Computed values

crystal, system, method, remark, B_H [GPa], "Hill shear modulus, G_H [GPa]"
"La/Cl co-substituted polar orthorhombic ZrO2, La at 6.25% of the cation sublattice and Cl at 3.12% of the anion sublattice", "stress-free, one quasi-random Zr30La2O62Cl2 cell", HSE06 hybrid DFT, not checked against measurements, 178, 95
monoclinic (P21/c) HfO2 with Mg on 6.25% of the cation sites and Nb on 12.5% of the cation sites, "stress-free, one quasi-random Hf26Nb4Mg2O64 cell", r2SCAN+rVV10, not checked against measurements, 183, 99